Task: estimate the HISS result for tetragonal TaRuCu2 (space group No. 139).
Answer: D(E) averaged from about 0.4 eV below to about 0.4 eV above EF 0.278 states/eV per atom

Task: estimate the r²SCAN result for tetragonal Hf2TiSi2(1 0 1) (space group No. 127) (11.3 Å thick film).
Answer: work function Φ 3.75 eV